First-principles data

Q: What does SevenNet-l3i5 (machine-learned potential) give for CoNi3Si4 (No. 26) ((001)-plane biaxial strain: +2.4%)?
A: The energy relative to the unstrained structure is 7.074 meV atom⁻¹ and the half-trace of the in-plane stress tensor (compression negative) is 3.967 GPa.

Task: estimate the PBE result for ordered Sn1.5Ge0.5SiN4 (No. 6) ((100)-plane biaxial strain: +1%).
Answer: energy relative to the unstrained structure 1.608 meV atom⁻¹ and half-trace of the in-plane stress tensor (compression negative) 1.983 GPa

Task: estimate the EAM (force field) result for Mo6Cu7 (No. 166) ((0001)-plane biaxial strain: +1%).
Answer: energy relative to the unstrained structure 2.952 meV atom⁻¹ and half-trace of the in-plane stress tensor (compression negative) 3.378 GPa

Task: estimate the PET-OMAD-S (machine-learned potential) result for Sn2GeSi (P-4m2) (+1% uniaxial strain along [110]).
Answer: energy relative to the unstrained structure 0.451 meV atom⁻¹ and uniaxial normal stress (compression negative) 0.532 GPa

Q: What does PBEsol give for tetragonal KNbO3 (-1.5% uniaxial strain parallel to [110])?
A: The energy relative to the unstrained structure is 2.300 meV atom⁻¹ and the uniaxial normal stress (compression negative) is -3.908 GPa.

Task: estimate the PBEsol result for ordered Na0.5Li0.5NbO3 (No. 146) ((11-20)-plane biaxial strain: -1.5%).
Answer: energy relative to the unstrained structure 2.789 meV atom⁻¹ and half-trace of the in-plane stress tensor (compression negative) -2.212 GPa

Task: estimate the PBE result for LaAlTa2O8 (No. 5) ((100)-plane biaxial strain: +1%).
Answer: energy relative to the unstrained structure 1.464 meV atom⁻¹ and half-trace of the in-plane stress tensor (compression negative) 2.025 GPa

Task: estimate the PET-OMat-S (machine-learned potential) result for InAlNSb (P3m1) (-1% uniaxial strain along [0001]).
Answer: energy relative to the unstrained structure 0.757 meV atom⁻¹ and uniaxial normal stress (compression negative) -1.099 GPa

Q: What does WC give for ordered Mg0.5Zn0.5O (No. 187) ((10-10)-plane biaxial strain: -1%)?
A: The energy relative to the unstrained structure is 1.034 meV atom⁻¹ and the half-trace of the in-plane stress tensor (compression negative) is -1.609 GPa.

Q: What does PET-OMAD-S (machine-learned potential) give for SnSi2O6 (C2) (+1.5% biaxial strain in the (001) plane, other dimensions held)?
A: The energy relative to the unstrained structure is 1.120 meV atom⁻¹ and the half-trace of the in-plane stress tensor (compression negative) is 0.828 GPa.

Task: estimate the PBE+D3(BJ) result for InAl2As3 (P3m1) (+2.4% uniaxial strain along [0001]).
Answer: energy relative to the unstrained structure 5.022 meV atom⁻¹ and uniaxial normal stress (compression negative) 2.710 GPa

Task: estimate the MACE-MPA-0 (machine-learned potential) result for CuAl5 (No. 164) (uniaxially strained by -4.5% along [0001], zero transverse strain).
Answer: energy relative to the unstrained structure 12.11 meV atom⁻¹ and uniaxial normal stress (compression negative) -5.961 GPa

Task: estimate the r2SCAN result for Pb2ZrNbO6 (No. 99) ((001)-plane biaxial strain: +2.4%) (remark: doubtful).
Answer: energy relative to the unstrained structure 10.98 meV atom⁻¹

Task: estimate the PBEsol result for BaO6BrCl (No. 9) ((010)-plane biaxial strain: +1.6%).
Answer: energy relative to the unstrained structure 1.041 meV atom⁻¹ and half-trace of the in-plane stress tensor (compression negative) 0.698 GPa

Task: estimate the PBE result for Ga2AlSb3 (No. 156) ((0001) plane strained biaxially by +1.6%, remaining dimensions unchanged).
Answer: energy relative to the unstrained structure 4.857 meV atom⁻¹ and half-trace of the in-plane stress tensor (compression negative) 1.663 GPa

Task: estimate the SevenNet-0 (machine-learned potential) result for ordered Mg0.5Zn0.5S0.625Se0.375 (No. 160) ((0001)-plane biaxial strain: -2%).
Answer: energy relative to the unstrained structure 6.347 meV atom⁻¹ and half-trace of the in-plane stress tensor (compression negative) -2.262 GPa

Task: estimate the PBE result for ordered Cd0.5Zn0.5MnSe2 (No. 6) ((100) plane strained biaxially by +3%, remaining dimensions unchanged) (remark: doubtful).
Answer: energy relative to the unstrained structure 15.39 meV atom⁻¹

Q: What does PET-OMat-S (machine-learned potential) give for SrRuO3 (I4/mcm) (-0.75% uniaxial strain along [100])?
A: The energy relative to the unstrained structure is 0.308 meV atom⁻¹ and the uniaxial normal stress (compression negative) is -1.128 GPa.

Task: estimate the MACE-MPA-0+D3(BJ) (machine-learned potential) result for ordered Na0.5Li0.5Ta0.5Nb0.5O3 (No. 146) (+3.6% uniaxial strain parallel to [0001]).
Answer: energy relative to the unstrained structure 4.550 meV atom⁻¹ and uniaxial normal stress (compression negative) 3.026 GPa

Q: What does PW91 give for LaAgO2 (No. 187) ((0001)-plane biaxial strain: -4.5%) (remark: doubtful: it includes the strain energy of another functional's geometry)?
A: The energy relative to the unstrained structure is 36.84 meV atom⁻¹.

Q: What does MACE-MPA-0 (machine-learned potential) give for inverse Heusler Mn2CoAl (F-43m) (+2.4% biaxial strain in the (001) plane)?
A: The energy relative to the unstrained structure is 7.104 meV atom⁻¹ and the half-trace of the in-plane stress tensor (compression negative) is 4.031 GPa.

Task: estimate the rigid-ion Morse (force field) result for GeSi2O6 (No. 5) ((001) plane strained biaxially by +1%, remaining dimensions unchanged).
Answer: energy relative to the unstrained structure 0.634 meV atom⁻¹ and half-trace of the in-plane stress tensor (compression negative) 0.729 GPa

Task: estimate the EAM (force field) result for CoNi2Cu (No. 12) ((001)-plane biaxial strain: -2%).
Answer: energy relative to the unstrained structure 7.560 meV atom⁻¹ and half-trace of the in-plane stress tensor (compression negative) -5.577 GPa

Task: estimate the SevenNet-l3i5 (machine-learned potential) result for tetragonal Ruddlesden-Popper Sr3Hf2O7 (I4/mmm) (-2% uniaxial strain along [110]).
Answer: energy relative to the unstrained structure 3.516 meV atom⁻¹ and uniaxial normal stress (compression negative) -3.760 GPa

Q: What does CHGNet 0.3.0 (machine-learned potential) give for Ga3PAs2 (No. 156) ([0001]–[1-100] shear strain: +0.75%)?
A: The energy relative to the unstrained structure is 0.005 meV atom⁻¹ and the shear stress component is 0.028 GPa.

Task: estimate the PBE result for ordered In0.4Ga0.4Al0.2Sb (No. 160) ((0001)-plane biaxial strain: +0.75%).
Answer: energy relative to the unstrained structure 1.002 meV atom⁻¹ and half-trace of the in-plane stress tensor (compression negative) 0.653 GPa

Task: estimate the PET-MAD-S 1.6 (machine-learned potential) result for YScAlInN4 (No. 8) (+2.4% uniaxial strain parallel to [001]).
Answer: energy relative to the unstrained structure 3.356 meV atom⁻¹ and uniaxial normal stress (compression negative) 3.725 GPa

Q: What does PET-OMat-S (machine-learned potential) give for L10 NiPd ([100]–[001] shear strain: +3.6%)?
A: The energy relative to the unstrained structure is 5.495 meV atom⁻¹ and the shear stress component is 3.710 GPa.

Q: What does PET-OMAD-S (machine-learned potential) give for LiCdPO4 (Pnma) (-1.5% uniaxial strain along [100])?
A: The energy relative to the unstrained structure is 0.572 meV atom⁻¹ and the uniaxial normal stress (compression negative) is -1.090 GPa.

Q: What does MACE-MPA-0 (machine-learned potential) give for wurtzite ZnO ((0001)-plane biaxial strain: -0.75%)?
A: The energy relative to the unstrained structure is 0.945 meV atom⁻¹ and the half-trace of the in-plane stress tensor (compression negative) is -1.640 GPa.

Q: What does PBEsol give for LaAl3C3 (P63/mmc) (-2.4% biaxial strain in the (0001) plane) (remark: doubtful)?
A: The energy relative to the unstrained structure is 17.20 meV atom⁻¹.

Q: What does SevenNet-0 (machine-learned potential) give for Ag5NiSn2 (No. 6) ((100)-plane biaxial strain: -0.5%)?
A: The energy relative to the unstrained structure is 0.139 meV atom⁻¹ and the half-trace of the in-plane stress tensor (compression negative) is -0.261 GPa.